First-principles data

We ran G0W0 with spin-orbit coupling on Sr4As2S (space group I-42d) and found that its calculated band gap Eg is 2.6 eV.

When the (100) surface plane of TlBO2 (thallium(I) metaborate) (space group P41, #76) is calculated with r²SCAN+rVV10, the ionization potential is 5.9 eV.